{"compound": "ScCr2As2", "space_group": "P-3m1", "method": "r2SCAN+rVV10", "magnetic moment per atom [μB/atom]": 0.0}